Hf4W [I4/m] by optB88-vdW -> DOS near E_F (about ±0.2 eV) 1.262 states/eV per atom
CdSnTe4Zn2 [I-4] by vdW-DF2 -> effective mass of electrons 0.31 m_e
Br3HgLi [C2/m] by r2SCAN+D3(BJ) -> effective mass of electrons 0.41 m_e
ordered Ge0.625Si0.375 [R3m], uniaxially strained by +1.2% along [11-20] by Tersoff (force field) -> average volume per atom 22 Å^3/atom
Ca2CuO3 [Immm], +1.5% uniaxial strain along [001], other dimensions held by r2SCAN meta-GGA -> mean nearest-neighbor separation 2.067 Å, d_min(O–first shell) 1.892 Å, longest center-to-vertex distance in the O coordination polyhedron 1.959 Å
C4MoTaV2 [Pmm2] by SOGGA -> average volume per atom 10 Å^3/atom
Ga4YZn3 [P4/mmm] by PET-OMat-S (machine-learned potential) -> lowest zone-center optical phonon frequency (negative if imaginary) -33.02 cm^-1
Nb3S8Zr [P-3m1] by HSE06+D3(BJ) -> bulk modulus B 57 GPa
AgHf2Pd [P4/mmm], with the lattice vectors of Lu2PdAg by LDA (VWN) -> DOS near E_F (about ±0.2 eV) 1.129 states/eV per atom
Lu2N [R-3m], with the lattice vectors of Y2N by rVV10 -> lowest zone-center optical phonon frequency (negative if imaginary) 27.93 cm^-1
NbPt8V [Cmmm] by HSE06 hybrid DFT -> DOS near E_F (about ±0.2 eV) 0.555 states/eV per atom
PbVZr [I4/mmm] by SOGGA11 -> average volume per atom 21 Å^3/atom
Al4NP3 [R3m] by PET-OMAD-S (machine-learned potential) -> E_form -0.6 eV per atom
CdCuGaS3 [Cm], biaxial ε_∥ = +3%, (001) plane by PET-OMAD-S (machine-learned potential) (remark: without LO-TO splitting) -> highest Γ-point phonon frequency 355 cm^-1
Ti3MoSi2 [Fmm2] by DFT (PBEsol) -> average volume per atom 15 Å^3/atom
ordered Cs2S0.5Te0.5 [R-3m] by DFT (PBEsol) -> low-frequency dielectric constant 7
Mg3O2Se [Cc] by r2SCAN meta-GGA -> hole eff. mass (directional harmonic avg.) 2.541 m_e, highest Gamma-point phonon wavenumber of the calculated cell 542.8 cm^-1
MgY3N [Pm-3m], +3% biaxial strain in the (001) plane by r2SCAN meta-GGA -> theoretical density 4.205 g/cc, mean nearest-neighbor separation 2.652 Å, d_min(Mg–first shell) 3.464 Å, longest center-to-vertex distance in the Mg coordination polyhedron 3.554 Å, strain perpendicular to the (001) plane -2.284 %
CHf2Zr2 [P4/mmm] by DFT (PBEsol) -> polycrystalline shear modulus in the Voigt-Reuss-Hill approximation 63.87 GPa, isotropic Young's modulus in the Voigt–Reuss–Hill (VRH) scheme 166.6 GPa, elastic stiffness coefficient c11 230.3 GPa, elastic stiffness coefficient c12 102.1 GPa, elastic stiffness coefficient c13 97.64 GPa, elastic stiffness coefficient c33 220.3 GPa
Fe3Ti2Y [P4/mmm] by HSE06 hybrid DFT -> elastic stiffness coefficient c33 336.8 GPa, elastic stiffness coefficient c44 87.42 GPa, Poisson's ratio ν_H in the Hill approximation 0.234, polycrystalline longitudinal sound velocity 6.606 km s⁻¹, polycrystalline transverse sound velocity 3.893 km s⁻¹, Debye temperature derived from elastic moduli 529.4 K
AgBaSc2Zn [I4mm] by DFT (PBEsol) -> DOS near E_F (about ±0.2 eV) 1.167 states/eV per atom, polycrystalline shear modulus in the Voigt-Reuss-Hill approximation 17.97 GPa, isotropic Young's modulus in the Voigt–Reuss–Hill (VRH) scheme 47.73 GPa, elastic stiffness coefficient c11 77.35 GPa, elastic stiffness coefficient c12 31.67 GPa, elastic stiffness coefficient c13 36.26 GPa
AlInS6Y2 [R3] by HSE06 hybrid DFT -> E_form -1.5 eV per atom
AsLiRuTi [F-43m] by r2SCAN meta-GGA (remark: doubtful) -> effective mass of electrons 0.75 m_e
NbSi [Pnma] by r2SCAN-L -> E_form -0.5 eV per atom